DFT results

With ωB97M-V/SMD//B3LYP-D4 with 12 explicit outer waters, we obtain for the aqueous equilibrium [Ga(H2O)6]³⁺ + C5HF6O2⁻ ⇌ [Ga(C5HF6O2)(H2O)4]²⁺ + 2 H2O (ligand, in any protonation state: hexafluoroacetylacetonate) (remark: this method missed its lab check; the method's mean absolute error on like measurements is 1.8 log units) a log10 of the binding constant at 25 °C of 0.8 and a standard Gibbs energy of reaction at 25 °C of -4.5 kJ/mol.